Calculated properties

TaSiAs in P4/nmm, Nb substituting for Ta, 1 in 8 / TPSS (remark: doubtful: it includes the strain energy of another functional's geometry) / ΔE_sub -0.32 eV
Ir2SbAsS2 in P21, Si substituting for Sb, 1 in 4 / DFT-PBEsol / ΔE_sub 0.21 eV
rock-salt tin antimonide, silicon-for-antimony substitution, 1 in 16 / DFT-PBEsol / ΔE_sub 0.87 eV
trigonal Sc5InN6 in #164, silicon-for-nitrogen substitution (site 3 of 3), 1 in 18 / r2SCAN+rVV10 (remark: doubtful: it includes the strain energy of another functional's geometry) / ΔE_sub 7.38 eV